First-principles data

PET-OMat-S (machine-learned potential) run on Al₃Fe₅ (Im3̄m), +1% biaxial strain in the (001) plane finished: energy difference ΔE with respect to the unstrained lattice = 1.212 meV atom⁻¹, average in-plane stress (σ_xx + σ_yy)/2 (tensile > 0) = 1.617 GPa
r2SCAN run on Ga₂S₂SeTeZn (P1) finished: volume per atom = 24.2 Å3/atom
optB88-vdW run on HfPd (P4/nmm), -3% biaxial strain in the (110) plane finished: computed bandgap energy = 0.00 eV
PBEsol run on ilmenite-type zinc metastannate, +1.5% shear strain between [11-20] and [0001] finished: strong-absorption edge at α = 10 × 10⁴ cm⁻¹ = 3.264 eV, 589 nm reflectivity = 16.53 %, n at 589 nm = 2.366, imaginary part of the refractive index at 589 nm = 0.095, n at 193 nm = 2.282, imaginary part of the refractive index at 193 nm = 0.646